We ran ωB97M-V//ωB97X-D3(BJ) on the electron-induced loss of a singly charged hydrogen cation from gas-phase SeH(NCO) leaving neutral Se(NCO) and 2 free electrons (remark: not checked against measurements) and found that its reaction threshold energy from thermochemistry at 0 K is 16.40 eV.

We ran B2GP-PLYP-D3(BJ)//ωB97X-D3(BJ) on gas-phase negative ion formation via e⁻ + SiBrI2 → SiI2⁻ + Br (remark: not checked against measurements) and found that its reaction threshold energy from thermochemistry at 0 K is 0.57 eV.

We ran hybrid DFT (HSE06) on an O vacancy (charge +1; the missing O was bonded to 4 In; nearest metals In at 2.1 Å, In at 2.3 Å, In at 2.4 Å, In at 2.4 Å and Zn at 3.3 Å) in amorphous In-Zn oxide (In:Zn = 1:1) (remark: not checked against measurements; a learned potential made the glass; it may ionize in a larger cell) and found that its energy relative to the average of the two neighboring charge states (positive if this form is never stable) is 0.84 eV.

We ran PBEsol on r2SCAN+rVV10 geometries on an unsupported 8-cation-layer Hf0.5Zr0.5O2 (110) slab cleaved from the monoclinic P21/c phase (Hf and Zr occupying alternate planes, -3% equibiaxial strain, adsorbate-free) (remark: not checked against measurements) and found that its surface energy per unit area (mean of both faces, relative to the equally strained crystal) is 1.60 J/m^2, its excess energy over the strain-free bulk monoclinic polymorph (P21/c) is 514.1 meV per cation, its excess energy of the equally strained parent bulk over the zero-strain bulk monoclinic polymorph (P21/c) is 65.5 meV per cation and its absolute vacuum-level difference between the two surfaces is 0.06 eV.

When adsorbed H atom on Cl-precovered Ru(0001), Cl precoverage 6.9 × 10¹⁴ cm⁻² (1.02 nm² of surface per periodic cell) is calculated with RPBE//rev-vdW-DF2 (remark: the same calculation in rev-vdW-DF2 missed its lab check on clean surfaces), the H2(g)-referenced formation energy is -0.10 eV and the adsorption energy penalty vs. the clean surface (positive = weaker binding) is 0.37 eV.

We ran ωB97M-V/C-PCM//B3LYP-D4 on the aqueous cleavage of the Si-N bond of Si(OH)3-NHSi(OH)3 (a cluster model of silicon nitride) by HF (3 further explicit waters, etchant at 1 mol/L, associative path) (remark: this method missed its lab check) and found that its relative Gibbs energy of the pre-reactive complex (25 °C, separated reactants as zero) is 26.4 kJ mol⁻¹, its ΔG of TS1 for Si-F bond formation at 25 °C with respect to the separate reactants is 43.2 kJ mol⁻¹, its Gibbs energy of the addition intermediate at 25 °C measured from the isolated reactants is -20.8 kJ mol⁻¹, its G(TS2) − G(separated reactants) for the Si–N bond-breaking step at 25 °C is -10.7 kJ mol⁻¹ and its free energy of the product complex with respect to the isolated reactants at 25 °C is -43.7 kJ mol⁻¹.

When the gas-phase reaction Mo(NEtMe)5 → Mo(NHMe)(NEtMe)4 + C2H4 is calculated with PBE0-D3(BJ) (remark: not checked against measurements), the enthalpy of activation at 298 K (one step) is 255.6 kJ mol⁻¹ and the one-step activation entropy at 298 K and 1 bar is -18 J/(mol K).

When an ordered monolayer of the amine C10H6F17N (R-NH2 → RNH2*, R = 1H,1H,2H,2H-perfluorodecyl) on clean Cu2O(111) (molecules packed at 2.15 per nm², 2 to a cell) is calculated with rev-vdW-DF2 (remark: this kind of calculation missed its lab check; a non-stoichiometric surface may be more stable; includes a rearrangement of the surface), the coating thickness t (highest atom of the surface before coating to highest atom of the monolayer, H ignored) is 8.5 Å.

We ran transition-state theory with Eckart tunneling on PW6B95-D3(BJ)//ωB97X-D3(BJ) on TiBr4 + SiH(CH3)3 → TiHBr3 + SiBr(CH3)3 (gas-phase ligand exchange) (remark: not checked against measurements) and found that its log₁₀ of the rate coefficient in cm³ molecule⁻¹ s⁻¹ at 100 °C in the high-pressure limit is -26.9, its log₁₀ of the rate coefficient in cm³ molecule⁻¹ s⁻¹ at 200 °C in the high-pressure limit is -24.3, its log₁₀ of the rate coefficient in cm³ molecule⁻¹ s⁻¹ at 300 °C in the high-pressure limit is -22.6 and its log₁₀ of the rate coefficient in cm³ molecule⁻¹ s⁻¹ at 400 °C in the high-pressure limit is -21.4.

We ran DFT (r2SCAN) on an O atom (bonded to 3 In and 1 Ga; 2.83 Å from the defect) at interstitial H (charge +1; as a hydroxyl; nearest metals Zn at 2.5 Å, Zn at 2.5 Å, In at 2.8 Å, In at 2.8 Å and Ga at 2.9 Å) in a-InGaZnO4 at a low density of 5.24 g/cm³ (remark: not checked against measurements; a learned potential made the glass; includes a lasting rearrangement of the glass; without the cell's charged background, about 0.2 eV higher per unit of positive charge; with the core hole its sign may differ) and found that its initial-state ΔBE(O 1s) vs. the O mean in the defect-free film is 0.60 eV and its ΔE_B(O 1s, initial state) with respect to the same site in the defect-free cell is 0.25 eV.

When the reaction Si-H + NH3 → Si-NH2 + H2 of one molecule with one Si-H bond in hydrogenated amorphous silicon nitride (SiN:H) with 20% H (modelled as Si44N62H26) (at one 1.48 Å bond picked for a low transition state, with the attacked Si bonded to H at 1.48, N at 1.72, N at 1.73 and N at 1.75 Å, and the leaving H to 1 Si) is calculated with r2SCAN+rVV10 (remark: the glass is a bond-switching model; the highest of 2 saddles; rough, as the saddle's unstable mode wasn't resolved), the change in zero-point energy from the isolated gas molecule and empty glass to the transition state is 0.09 eV.

When an unsupported 5-cation-layer ZrO2 (111) slab cleaved from the monoclinic P21/c phase (O adatoms bound as peroxide, 4 per 49 Å² on each surface) is calculated with r2SCAN+rVV10 (remark: the same calculation in HSE06 missed its lab check; the k-mesh can miss a band edge), the IE from the bulk valence band edge (two-face mean) is 8.41 eV.

When the MnBr + Br⁺ dissociation channel of isolated MnBr2⁺ is calculated with ωB97M-V//ωB97X-D3(BJ) (remark: not checked against measurements; spin-contaminated), the dissociation energy at 0 K is 5.37 eV.

When the gas-phase dissociation In(CH2SiMe3)Cl2⁺ → In(CH2SiMe3)Cl + Cl⁺ is calculated with ωB97M-V//ωB97X-D3(BJ) (remark: not checked against measurements), the dissociation energy at 0 K is 7.79 eV.

We ran r2SCAN-D4//ωB97X-D3(BJ) on the gas-phase dissociative electron attachment e⁻ + SiH3CH2SiH2Me → SiH3CH2SiHCH3 + H⁻ (parent molecule: 1,3-disilabutane) (remark: not checked against measurements) and found that its reaction threshold energy from thermochemistry at 0 K is 3.06 eV.

When the band of the antisymmetric C-H stretch of CH3 bonded to N (the higher in wavenumber of 2 such; one mode per cell) at the reacting site after the step O-Hf(C5H5)(NMe2)2* → O-HfH(C5H5)(NMe2)* + MeN=CH2 (earlier: HfCp(NMe2)3 binds at O-H and loses NMe2 as HNMe2) on α-cristobalite SiO2(101) with 4.9 single silanols per nm² (1.6 nm² cell) is calculated with r2SCAN+rVV10 (remark: not checked against measurements; the product may have lower forms), the per-cell infrared absorption intensity for light polarized normal to the surface is 9.6 km/mol.

We ran DFT (r2SCAN) on a molybdenum-on-titanium substitution (MoTi) in Pb2ZrTiO6 in R3m (remark: the spin is unsure) and found that its unpaired-spin count for q = +2 is 0.0, its unpaired-spin count for q = +1 is 1, its unpaired-spin count for q = 0 is 2, its unpaired-spin count for q = -1 is 3, its local magnetic moment on the Mo atom in charge state +1, within its PAW sphere is 0.80 μB and its local magnetic moment on the Mo atom in charge state 0, within its PAW sphere is 1.57 μB.

When the gas-phase dissociation Si(NMe2)(OH) → Si(OH) + NMe2 is calculated with ωB97M-V//ωB97X-D3(BJ) (remark: not checked against measurements), the 0 K bond dissociation energy is 4.04 eV.

When a self-supporting film (orientation (110), thickness 0.63 nm) of RhAl in Pm-3m (3 atomic planes, ordered array of 8 Cl adatoms per nm² on the upper surface, at 300 K, current flow in the [001] direction) is calculated with RPBE on rescaled r2SCAN geometries (remark: not checked against measurements; the adsorbed atoms are so close that they probably repel and overlap), the width-normalised ballistic conductance for a chemical potential shift of -0.2 eV is 5.22 G₀/nm, the width-normalised ballistic conductance for a chemical potential shift of -0.1 eV is 5.42 G₀/nm, the width-normalised ballistic conductance for a chemical potential shift of +0.1 eV is 5.90 G₀/nm and the width-normalised ballistic conductance for a chemical potential shift of +0.2 eV is 5.60 G₀/nm.

We ran LAK ΔSCF on r2SCAN geometries on an O atom (neighbours Ga at 1.75 Å (which has 3 O), Ga at 1.86 Å (4 O); 2.83 Å from the defect) at an O vacancy holding one H (charge +1; as H on metal; the missing O was bonded to 2 Ga and 1 Zn; nearest metals Ga at 1.9 Å, Zn at 1.9 Å, Ga at 2.4 Å, Ga at 3.7 Å and Zn at 3.9 Å) in amorphous In-Ga-Zn oxide (In:Ga:Zn = 1:3:2) (remark: not checked against measurements; a learned potential made the glass; without the cell's charged background, about 0.2 eV higher per unit of positive charge) and found that its O 1s BE shift vs. mean O BE of the defect-free film is 0.27 eV.

We ran DFT (LDA) on RP Sr5Ti4O13 ((001) film at +2% biaxial strain, space group Cmc21, the ideal Ruddlesden-Popper cell's axes a ≤ b, single domain at 0 K and fixed strain) (remark: the same calculation in r2SCAN+rVV10 missed its lab check; the cell is polar, so this may be a frozen ferroelectric's response) and found that its average static dielectric constant is 78.9, its through-thickness static relative permittivity is 33.7, its static κ along the a axis is 102, its static dielectric constant along b is 102 and its ε_c(0) is 33.7.

We ran PBEsol on r2SCAN+rVV10 geometries on rutile-type TiO2 with 1 Sn substituted for Ti per 8 formula units (P-1 film in (101) orientation, in-plane lattice locked to RuO2, ideal rutile coordinate system) (remark: not checked against measurements; for one orientation of the dopants) and found that its mean Z*_aa(Ti) is 6.41 e, its avg. Ti Born effective charge (BEC, bb component) is 6.11 e, its average c-axis Born charge of titanium is 7.38 e, its mean Z*_aa(Sn) is 4.82 e, its avg. Sn Born effective charge (BEC, bb component) is 4.70 e and its average c-axis Born charge of tin is 5.24 e.

When [Ti(H2PO2)(OH)3(H2O)2](aq) (distorted octahedral, singlet, ligand bound by 1 O; ligand, in any protonation state: hypophosphite) is calculated with B3LYP-D4/C-PCM with no outer waters, the highest normal-mode frequency (harmonic) is 3827 cm⁻¹.

When He trapped at a vacancy in W in Im-3m (He next to 14 W) is calculated with DFT (r2SCAN), the d_min(He-W) is 2.75 Å and the off-centre distance of helium from the closest ideal tungsten site (vacated) is 0.00 Å.

We ran r2SCAN ΔSCF on r2SCAN+rVV10 geometries on a surface Ti atom (bonded to 5 N, and to N of the adsorbate; level with the adsorbate-free surface's top heavy atom; one of 2 alike) beside the adsorbed product of the step HfCp(NMe2)3 → Hf(C5H5)(NMe2)2* + NMe2* on pristine TiN(100) (θ = 0.86 nm⁻²) (remark: its lab check passed, but had no case like this; the program warned about the relaxation's electronic state; the product may have lower forms) and found that its Ti 2p3/2 binding energy shift relative to the substrate peak is 0.00 eV, its Ti 2p3/2 CLS in the initial-state approximation, relative to the substrate peak is 0.01 eV and its final-state (screening) contribution to the Ti 2p3/2 binding energy shift from the substrate line is -0.01 eV.

When a C atom (bonded to H and 2 C; one of 2 alike) of intact adsorbed pyrrole on bare CoSi2(111), ending in a Si-Co-Si trilayer (coverage 0.91 per nm²) is calculated with r2SCAN on r2SCAN+rVV10 geometries, the Bader effective charge of carbon in the ground state is 0.08 e, the q_Bader(C) with the core hole (hole charge included) is -1.24 e, the Bader electrons gained by the adsorbate upon core-hole creation (overestimates the charge transfer) is 0.63 and the peak-to-peak variation of the initial-state carbon 1s shift among like atoms is 0.30 eV.

When Rh4Pb5 in Fmmm (r2SCAN structure, axes a < b < c) is calculated with PBEsol + Boltzmann transport with a constant mean free path (remark: not checked against measurements), the orbital magnetoresistance with the field perpendicular to the current (three-axis average, field × mean free path = 100 T nm) is 5.1 %, the orbital magnetoresistance with the field perpendicular to the current (three-axis average, field × mean free path = 1000 T nm) is 89 %, the orbital magnetoresistance with field parallel to current (average of three axes, B times mean free path = 100 T nm) is 2.5 % and the orbital magnetoresistance with field parallel to current (average of three axes, B times mean free path = 1000 T nm) is 28 %.

We ran HSE06 on r2SCAN+rVV10 geometries on Hf0.25Zr0.75O2 in the polar orthorhombic phase (space group Pca2_1, No. 29) with uncompensated V_O on 1.56% of O sites (0 GPa, one Zr24Hf8O63 quasirandom supercell, lowest of the unconstrained ferroelectric switching paths found, 32 formula units) and found that its calculated band gap (at the transition state) is 2.31 eV.

When an isolated neutral Cr–Ta atom pair (lowest electronic state found, relative to the separated-atom limit) is calculated with scalar-relativistic PBE0 (remark: not checked against measurements), the interatomic potential at 0.3 Å is 9694.3 eV, the interatomic potential at 0.35 Å is 6448.2 eV, the interatomic potential at 0.4 Å is 4377.3 eV, the interatomic potential at 0.45 Å is 3039.9 eV, the interatomic potential at 0.5 Å is 2167.1 eV and the interatomic potential at 0.6 Å is 1169.5 eV.

When diffusion of interstitial chromium in Si (path: the lowest for long-range travel, charge +1) is calculated with DFT-PBEsol (remark: the same calculation in r2SCAN missed its lab check), the lowest eigenvalue of the saddle-point elastic dipole tensor relative to the orientation-averaged ground state (positive for lattice expansion) is 1.9 eV, the ΔP_2 (ΔP_1 ≤ ΔP_2 ≤ ΔP_3), principal values of the saddle-point elastic dipole minus the orientation-averaged ground-state dipole, positive = expansive is 5.2 eV and the highest principal value of the activation elastic dipole tensor (saddle point minus orientation-averaged ground state, positive for expansion) is 5.2 eV.

We ran ωB97X-D3(BJ) on gaseous AlMePh⁻ (singlet, anion of: methyl(phenyl)aluminium) and found that its net atomic charge of aluminum in the Hirshfeld scheme is -0.15 e, its methyl ligand charge (Hirshfeld) is -0.37 e and its Hirshfeld charge on the phenyl ligand is -0.48 e.

When the Ge–H oxidation reaction of Ge(GeH3)(OH)2-H (a model cluster for germanium) with the HO2⁻ ion in aqueous solution (1 M etchant, +3 explicit H2O, multi-step oxidation) is calculated with ωB97M-V/SMD//B3LYP-D4 (remark: this method missed its lab check; the change with temperature is unreliable; probably too high, as this functional overestimates saddles with a long O-O bond; ωB97M-V's barriers for Ge and SiGe are far above those from measured etch rates), the Gibbs free energy of activation ΔG‡ at 80 °C for the greatest climb from the reactants or any previously reached minimum is 116.4 kJ mol⁻¹ and the log10(k_Eyring/s⁻¹) per bond at 80 °C with 1 mol/L etchant is -4.4.